Simulation summary

- Ni2SiO4 in Fd-3m, Ga substituting for Si, 25% Ga: PBE+U theoretical max. energy gap near E_F 2.991 eV, theoretical occupied-unoccupied gap 0.000 eV